Calculated properties

Compound; Symmetry; System; Method; Remark; Result; expt.
In4AlPAs4; R3m, #160; -; GGA-PBE; -; bulk modulus 53 GPa; -
SnGe3; R3m; (11-20) surface, 6.3 Å film, hydrogen-capped; GGA-PBEsol; -; electron affinity 3.6 eV; -
In2GaAl2As5; R3m; (11-20) surface, 8.3 Å film; GGA-PBEsol; -; calculated band gap 1.1 eV; -
SnSi5C4Ge2; P3m1, #156; aluminum-for-silicon substitution (Al_Si) (site 4 of 5), 1 in every 15 substituted; GFN1-xTB (tight binding); -; density of states within about 0.4 eV of the Fermi level 0.113 states/eV per atom; -
hcp Ni; P63/mmc; (10-10) surface, 4.3 Å film; LDA; -; net magnetic moment 0.7 μB/atom; -
Ge7Si5; P3m1, #156; boron-for-silicon substitution (B_Si) (site 1 of 5), 1 in every 15 substituted; r²SCAN; -; "lattice constant a 3.908 Å; lattice constant c 19.09 Å; mean distance from the doped site to its 4 nearest neighbours 2.105 Å; change in volume per atom -2.466 %"; -
Na4BrCl3; Pm-3m, #221; -; GGA-PBEsol; -; "mean electronic relative permittivity 2.656; long-wavelength refractive index (mean over directions) 1.630; birefringence (extraordinary less ordinary index) 0.000"; -
MoSeTe; P-3m1; sheet, 4 layers; PBE+D3(BJ); -; cleavage energy 0.7 J/m2; -
Ta4InTe4Se4(001) surface; F-43m, #216; t_film = 11.2 Å; r²SCAN; -; work function 4.7 eV; -
BiVO4(100) surface; P4/nbm, #125; t_film = 11.2 Å; HSE06+D3(BJ); -; electron affinity 5.0 eV; -
zinc-blende GaP(110) surface; -; t_film = 9.6 Å; GGA-PBEsol; -; surface energy 0.9 J/m2; surface energy = 0.94 J/m² ((110) face, fracture energy, fracture experiments)
Cs2AgCuO2; C2/m, #12; -; GGA-PBE; doubtful; mean electron effective mass 1.73 m_e; -